{"compound": "Sc2Al3BN6", "space_group": "Cm, No. 8", "method": "r²SCAN", "electron effective mass [m_e]": 0.81}
{"compound": "ordered Mg0.375Cd0.125Zn0.5O", "space_group": "Pm, No. 6", "system": "under uniaxial strain of -1% in the [001] direction", "method": "PBE+D4", "electron effective mass [m_e]": 0.20}
{"compound": "rock-salt LiCl", "space_group": "Fm-3m", "system": "+2% biaxial strain in the (001) plane, other dimensions held", "method": "WC", "electron effective mass [m_e]": 0.46}
{"compound": "Si2GeO6", "space_group": "C2, No. 5", "system": "under biaxial strain of -3% in the (001) plane", "method": "GGA-PBE", "electron effective mass [m_e]": 0.52}
{"compound": "ZnIn2Se4", "space_group": "Aem2, No. 39", "system": "under biaxial strain of -1.2% in the (001) plane", "method": "SCAN", "electron effective mass [m_e]": 0.13}
{"compound": "Zn2Ta2O7", "space_group": "C2/m", "method": "GGA-PBE", "electron effective mass [m_e]": 1.21}
{"compound": "ordered AlP0.75As0.25", "space_group": "Amm2, No. 38", "method": "GGA-PBE", "electron effective mass [m_e]": 0.31}
{"compound": "ordered Sc0.25Ga0.25Al0.5N", "space_group": "Cm, No. 8", "system": "under uniaxial strain of -4.5% in the [010] direction", "method": "r²SCAN", "electron effective mass [m_e]": 0.31}
{"compound": "cubic BaTiO3", "system": "under uniaxial strain of -1.2% in the [110] direction", "method": "r²SCAN", "remark": "doubtful: the result may have an error that comes from the set-up or the analysis", "electron effective mass [m_e]": 0.64, "observed": "unstrained BaTiO3 (phase not stated): electron mass 10 m_e (smallest effective mass, slightly oxygen-deficient)"}
{"compound": "Al2AsSb", "space_group": "R3m", "method": "GGA-PBE", "electron effective mass [m_e]": 0.09}
{"compound": "AgCuCl2", "space_group": "P3m1, No. 156", "method": "r²SCAN", "electron effective mass [m_e]": 0.27}
{"compound": "Hf3Ge3N8", "space_group": "R3, No. 146", "method": "GGA-PBE", "electron effective mass [m_e]": 0.32}
{"compound": "BiSbSe2Te", "space_group": "R3m, No. 160", "method": "PBEsol+D3(BJ)", "remark": "doubtful: the gap is so narrow that the bands may be inverted", "electron effective mass [m_e]": 0.11}
{"compound": "ordered Mg0.25Cd0.25Zn0.5O", "space_group": "P3m1, No. 156", "method": "GGA-PBEsol", "electron effective mass [m_e]": 0.14}
{"compound": "In4GaAlN6", "space_group": "P3m1", "method": "DFT-LDA", "electron effective mass [m_e]": 0.07}
{"compound": "ScAgF4", "space_group": "R-3m", "method": "PW91", "electron effective mass [m_e]": 0.66}
{"compound": "ordered In0.2Ga0.6Al0.2P", "space_group": "R3m, No. 160", "system": "under biaxial strain of +0.75% in the (0001) plane", "method": "GGA-PBEsol", "electron effective mass [m_e]": 0.16}
{"compound": "matlockite (PbFCl)", "system": "under biaxial strain of +3% in the (001) plane", "method": "GGA-PBE", "electron effective mass [m_e]": 0.46}
{"compound": "ordered Hg0.25Zn0.75S", "space_group": "P3m1, No. 156", "system": "under biaxial strain of -0.75% in the (0001) plane", "method": "r²SCAN", "electron effective mass [m_e]": 0.15}
{"compound": "Pb2TiSnO6", "space_group": "P4/mmm, No. 123", "method": "PBEsol+U", "electron effective mass [m_e]": 0.30}
{"compound": "InGaAlN3", "space_group": "Imm2, No. 44", "method": "GGA-PBE", "remark": "doubtful", "electron effective mass [m_e]": 0.26}
{"compound": "Na2TiMoO6", "space_group": "R3, No. 146", "system": "under biaxial strain of -3% in the (0001) plane", "method": "DFT-LDA", "electron effective mass [m_e]": 0.87}
{"compound": "ordered Sn0.5Ge0.5Bi2S4", "system": "two-dimensional structure", "method": "GLLB-SC", "electron effective mass [m_e]": 0.18}
{"compound": "Na2CO3", "space_group": "C2/m", "system": "+1.5% biaxial strain in the (001) plane", "method": "r²SCAN", "electron effective mass [m_e]": 0.61}